DFT results

compound; case; theory; remark; result
(111)-oriented bixbyite In2O3 with 3.4 oxygen atoms per nm² of its clean surface exchanged for fluorine at 2 F per O; surface area of 1.78 nm² per cell; r2SCAN+rVV10; a rebuilt layer, which a real surface needn't reach; "mean Bader charge (added F bonded to 2 In) -0.77 e; mean F-In bond length (added F bonded to 2 In) 2.183 Å"
OH-terminated α-cristobalite SiO2(101) (4.9 single Si-OH per nm²) after uptake of 0.6 HF per nm²; surface area of 1.63 nm² per cell; r2SCAN+rVV10; -; "mean Bader charge (added F bonded to 1 Si) -0.87 e; mean F-Si bond length (added F bonded to 1 Si) 1.588 Å"